DFT results

S at the Σ3 (112)[1-10] symmetric tilt grain boundary in bcc Mo (substituting for Mo 1.4 Å from the boundary plane, one solute atom per 0.73 nm²) was studied in r2SCAN meta-GGA (remark: this method missed its lab check), where its solute binding energy relative to a substitutional site in bulk Mo, negative if bound equals -0.66 eV.